First-principles data

1. trigonal ditungsten carbide (W2C) (space group P-31m), Si at the W position, element-rich limits at μ_i = μ_i(pure element) or where a vacancy formation energy reaches zero, other compounds neglected: DFT (r2SCAN) (remark: not checked against measurements) Si impurity formation energy in the W-rich limit, referenced to bulk Si 1.94 eV, Si impurity formation energy in the C-rich limit, referenced to bulk Si 1.90 eV
2. atomic In incorporated interstitially in silicon-rich a-SiN:H ([H] = 13 at.%), charge state +1, E_F at midgap, averaged over the lowest-energy site of each cell: DD-PBE0 on r2SCAN geometries (remark: not checked against measurements; the glass is a bond-switching model) dissolution energy with respect to a free In atom -1.03 eV